First-principles data

1. bare Mo(110) versus β-Si3N4(0001) with 6.0 Cl and 6.0 NH per nm², initial uptake of MoCl5 with no inhibitor, precursor at 10 Pa: transition-state theory on rev-vdW-DF2//r2SCAN+rVV10 (no better than guessing on published processes) (remark: this method missed its lab check on sticking probabilities; first steps on ideal surfaces, not a film's selectivity; this approach missed its lab check on selectivity; uptake on Mo(110) may be too high) log10 of the uptake rate on Mo(110) over that on chlorinated Si3N4 (250 °C) 19.1, log10 of the uptake rate on Mo(110) over that on chlorinated Si3N4 (400 °C) 16.0